Simulation summary

When ordered Na6ZnSe0.5S3.5 in P3m1 is calculated with GGA-PBEsol, the energy of mixing from Na6ZnSe4 and Na6ZnS4 in the P63mc structure is 1.554 meV/atom.